GGA-PBEsol gives ordered PbCdSnTe0.5Se2.5 (Cm) an average distance between Te and its 6 nearest neighbours of 3.059 Å and an average distance between Se and its 6 nearest neighbours of 2.970 Å. GGA-PBEsol gives a sheet of C2P2Te a vacuum work function of 5.18 eV. GGA-PBE gives MoSeTe (P-6m2) a calculated max. energy gap near EF of 0.567 eV and a calculated energy gap between occupied and unoccupied states of 0.567 eV. PBE+D3(BJ) predicts that 1T-SnSe2 (P-3m1) has a hole conductivity effective mass (directional harmonic mean) of 0.504 m0. r2SCAN+D4 gives Al2NP (P3m1) (remark: doubtful: it includes the strain energy of another functional's geometry) an E_f of -0.83 eV/atom. PET-OMAD-S (machine-learned potential) predicts that GeC2Si7 (Cm) has a cell volume per atom of 15.7 Å³ per atom. GGA-PBEsol predicts that the (100) ordered Sn0.6Ge0.4 surface (P4/mbm) (8.0 Å thick film) (remark: doubtful: it includes the strain energy of another functional's geometry) has an E_surf of 0.57 J/m². PBE+D3(BJ) predicts that ScSbSe2Te (R3m) has a cell volume per atom of 26.1 Å³ per atom. PBE0@PBE predicts that the (010) HgP4 surface (P21/c) (10.4 Å thick film) has an ionization potential of 5.58 eV. vdW-DF-cx gives the (001) MoSi2-type Au2Al surface (17.5 Å thick film) an electronic density of states near the Fermi level (within about 0.2 eV) of 0.255 states/eV per atom. GGA-PBE predicts that a neutral vacancy on the Ga sublattice (VGa) (site 2 of 2) in ordered Ga0.5Al0.5N (P3m1) (32-atom simulation cell) (remark: doubtful: the moment doesn't fit the electron count, so bands are partly filled on this k-mesh) has a total spin magnetic moment of the cell of 2.639 μB and a largest atomic spin magnetic moment of 0.238 μB. rSCAN gives the (010) ordered GeS0.4Te0.6 surface (Cm) (8.0 Å thick film) a calculated smallest direct gap of 0.952 eV. PBEsol+D3 predicts that the (110) cubic AlAs surface (22.3 Å thick film) has an E_surf of 1.01 J/m². r²SCAN predicts that Ga substituting for In (site 3 of 3) in InAlN2 (P3m1) (1 in 9) has an energy of substitution of -1.53 eV. r²SCAN gives a neutral Sn vacancy (site 2 of 2) in HfSn3O8 (C222) (36-atom cell) a mean radial displacement of the defect's first coordination shell (positive outward) of 0.128 Å and a max. displacement of host atoms of 0.395 Å. GGA-PBEsol gives SnSi11 (R3) a calculated max. energy gap near EF of 0.230 eV and a calculated energy gap between occupied and unoccupied states of 0.230 eV. DFT-LDA gives the (110) Ge-IV surface (d_slab = 7.3 Å, hydrogen termination) an excess energy per unit surface area vs. the bulk and free H2 molecules of 0.295 J/m². optB88-vdW gives BaSiGe (I41md) an electronic density of states near the Fermi level (within about 0.4 eV) of 0.345 states/eV per atom. GGA-PBE gives the (010) ordered NbAs0.5P0.5 surface (Pc) (4.8 Å thick film) an E_surf of 1.66 J/m². GGA-PBE predicts that a (010) slab of ordered W0.5Mo0.5Si2 (film thickness ca. 8 Å, Miller indices {001} in the underlying tetragonal lattice, As substitution at the outermost Si positions) has a mean nearest-neighbour (NN) spacing of 2.636 Å, a thickness d from the bottommost to the topmost atom of 6.840 Å and a nearest-neighbour distance from a substitution site to the rest of the slab of 2.719 Å. GGA-PBEsol predicts that W2Co5Mo (Cmmm) has a density ρ of 13.10 g/cm3, a mean nearest-neighbour (NN) spacing of 2.533 Å, a lattice parameter along the a axis of 5.191 Å, a cell length b of 7.172 Å, a c lattice constant of 5.165 Å and an average distance between Mo and its 8 nearest neighbours of 2.543 Å. GGA-PBE predicts that SiGeN2O (P21) has a cell volume per atom of 13.2 Å³ per atom. GGA-PBE predicts that the (11-20) wurtzite InSb surface (6.9 Å thick film) has a calculated VBM–CBM gap of 0.76 eV. When bulk InSb (zincblende, F-43m) is measured, the band gap is 0.17 eV (300 K). HSE06@PBE predicts that SnSi2Ge3 (I-4m2) has a calculated smallest direct gap of 0.809 eV. TPSS gives Mg2SiGeO6 (Cm) a hole conductivity effective mass (directional harmonic mean) of 2.774 m0. HSE gives an atomically thin sheet of SnO (Pnma) (layer count 4) an electron affinity χ of 2.96 eV. As measured, SnO (P4/nmm) has an electron affinity of 3.8 eV (printed film about 4 nm thick, UPS). HSE gives Cl replacing Se (ClSe) in 2H-WSe2 (-0.5% biaxial strain in the (0001) plane, 1/16 doping) (remark: doubtful) a total spin magnetic moment of the cell of 0.500 μB and a largest atomic spin magnetic moment of 0.079 μB. DFT-LDA gives TaW3S4Se4 (P3m1) an electronic density of states near the Fermi level (within about 0.4 eV) of 0.194 states/eV per atom. GGA-PBEsol predicts that a neutral As-on-P antisite in Al4AsP3 (P-43m) (32-atom cell, from the pure elements) has a defect formation energy of 0.31 eV. r²SCAN gives Ir replacing Pt (IrPt) in PtIn2 (Fm-3m) (1-in-8 replacement) an electronic density of states near the Fermi level (within about 0.4 eV) of 0.410 states/eV per atom. HSE06@PBE gives a (11-20) slab of ordered In0.5Ga0.5Sb (slab thickness of about 9 Å) a calculated VBM–CBM gap of 1.37 eV. DFT-LDA predicts that the (10-10) wurtzite CdO surface (P63mc) (15.7 Å thick film) has an ionization potential of 6.00 eV.